Computed values

Calculations on In for Si in plane 2 (site 4, with 1 Ti and 4 Si as neighbours) at a contact of amorphous Ti0.50Si0.50 on Si, sample 19 with r2SCAN (our DFT code, unrelaxed) yield a segregation energy from the bulk of -0.94 eV and a shift of the electron barrier of 0.316 eV.

Calculations on sample 4 of the junction between Si0.5Ge0.5 and amorphous Ti0.62(Si,Ge)0.38 with S in place of Ge (atomic layer 1, site 3, first coordination shell: 4 Ti, 1 Ge, 1 Si) with PET-MAD (a learned potential, unrelaxed) yield a segregation energy from the bulk of -1.70 eV.

Calculations on C for Si in plane 1 (site 3, with 2 Y and 3 Si as neighbours) at a contact of amorphous Y0.33Si0.67 on Si, sample 2 with r2SCAN (VASP, relaxed) yield a segregation energy from the bulk of -0.153 eV, a shift of the electron barrier of -0.195 eV and a volume added by the dopant of -12.0 Å³.

Calculations on substitutional P on Si site 1 of plane 5, with 4 Si nearest neighbors, in sample 17 of an amorphous Ti0.50Si0.50 contact to Si with r2SCAN (VASP, relaxed, k points: 6) yield a segregation energy from the bulk of -0.394 eV, a shift of the electron barrier of -0.801 eV and a volume added by the dopant of -3.08 Å³.

Calculations on B for Si in plane 4 (site 2, with 4 Si as neighbours) at a contact of amorphous Ti0.50Si0.50 on Si, sample 1 with PET-MAD (a learned potential, unrelaxed) yield a segregation energy from the bulk of -0.14 eV.

With HSE06 with spin–orbit coupling, we obtain for substitutional Sb on Si site 1 of plane 3, with 4 Si nearest neighbors, in sample 2 of an amorphous Co0.50Si0.50 contact to Si a segregation energy from the bulk of -0.871 eV and a shift of the electron barrier of -0.737 eV.

Calculations on B for Si in plane 1 (site 2, with 3 Co and 4 Si as neighbours) at a contact of amorphous Co0.50Si0.50 on Si, sample 1 with PET-MAD (a learned potential, unrelaxed) yield a segregation energy from the bulk of 0.0824 eV.

Calculations on Se-doped a-Ti0.33Si0.67/Si contact sample 2 (dopant on Si site 3, layer 1, coordination: 2 Ti + 4 Si) with r2SCAN (VASP, relaxed) yield a segregation energy from the bulk of -1.74 eV, a shift of the electron barrier of 0.0627 eV and a volume added by the dopant of -9.99 Å³.

With r2SCAN (VASP, relaxed), we obtain for C for Si in the film (site 1, with 6 Ti and 2 Si as neighbours) at a contact of amorphous Ti0.50Si0.50 on Si, sample 11 a segregation energy from the bulk of 0.291 eV, a shift of the electron barrier of 0.00508 eV and a volume added by the dopant of -6.83 Å³.

Calculations on substitutional Sb on Si site 2 of plane 4, with 4 Si nearest neighbors, in sample 1 of an amorphous Hf0.50Si0.50 contact to Si with r2SCAN (VASP, relaxed) yield a segregation energy from the bulk of -0.316 eV, a shift of the electron barrier of -0.686 eV and a volume added by the dopant of 7.84 Å³.

Calculations on As for Si in plane 5 (site 1, with 4 Si as neighbours) at a contact of amorphous Pt0.50Si0.50 on Si, sample 3 with r2SCAN (VASP, relaxed) yield a segregation energy from the bulk of -0.603 eV, a shift of the electron barrier of -1.22 eV and a volume added by the dopant of 2.75 Å³.

With r2SCAN (our DFT code, unrelaxed), we obtain for a-Ti0.50(Si,Ge)0.50/Si0.5Ge0.5 interface model 2 with B_Ge in plane 4 (site 3, first shell of 1 Ge and 3 Si) a segregation energy from the bulk of -0.451 eV and a shift of the electron barrier of 0.643 eV.